Calculations on carbon (C) (No. 227) (compressed along the [110] axis, cell otherwise free to relax) with RPBE (remark: not checked against measurements) yield an ideal compressive strength (first peak of the true stress) of 435.6 GPa and an engineering compressive strain at the peak stress of 22 %.

Calculations on titanium disilicide (TiSi$_{2}$) (No. 70) (C54 structure, axes b < a < c, in compression along [010], other stresses relaxed) with RPBE (remark: not checked against measurements; in r2SCAN an instability sets in before the peak) yield an ideal compressive strength (first peak of the true stress) of 50.3 GPa and an engineering compressive strain at the peak stress of 15 %.

With PBEsol, we obtain for Mo (Im-3m) (in compression along [110], other stresses relaxed) (remark: not checked against measurements) an ideal compressive strength (first peak of the true stress) of 32.5 GPa and an engineering compressive strain at the peak stress of 12 %.

Calculations on silicon nitride (Si$_{3}$N$_{4}$) (No. 176) (β-Si$_{3}$N$_{4}$-type phase, compressive loading in the [2$\bar{1}$$\bar{1}$0] direction, remaining stresses relaxed to zero) with HSE06 on r2SCAN geometries (remark: not checked against measurements; the structure may change to another form before the highest stress; the functionals may not fail in the same way) yield an ideal compressive strength (estimated at r2SCAN's peak strain) of 52.8 GPa.

Calculations on cobalt disilicide (CoSi$_{2}$) (No. 225) (C1 fluorite lattice, compression ∥ [111], all other σ$_{ij}$ = 0) with r2SCAN (remark: not checked against measurements; in r2SCAN an instability sets in before the peak) yield an ideal compressive strength (first peak of the true stress) of 72.2 GPa, an engineering compressive strain at the peak stress of 19.7 % and a ratio of the ideal strength to the Young's modulus of 0.272.

Calculations on indium phosphide (InP) (No. 216) (compressed along the [100] axis, cell otherwise free to relax) with PBEsol (remark: not checked against measurements) yield an ideal compressive strength (first peak of the true stress) of 5.82 GPa and an engineering compressive strain at the peak stress of 22 %.

With PBEsol, we obtain for gallium arsenide (GaAs) (No. 216) (compressed along the [110] axis, cell otherwise free to relax) (remark: not checked against measurements; in r2SCAN an instability sets in before the peak) an ideal compressive strength (first peak of the true stress) of 20.6 GPa and an engineering compressive strain at the peak stress of 16 %.

With RPBE, we obtain for gallium nitride (GaN) (No. 186) (wurtzite, uniaxial compression along [10$\bar{1}$0], all other stress components relaxed) (remark: not checked against measurements) an ideal compressive strength (first peak of the true stress) of 34.3 GPa and an engineering compressive strain at the peak stress of 17.1 %.